Calculated properties

- anticotunnite cesium selenide: HSE06+D3 ΔHf -1.3 eV/atom
- cesium trivanadate (space group P2_1/m): r²SCAN+rVV10 ΔHf -2.6 eV/atom
- Ti8ON4 (space group P-4m2): r2SCAN meta-GGA ΔHf -1.7 eV/atom
- CoCu2SiO5 (space group C2/m): r²SCAN+U ΔHf -1.7 eV/atom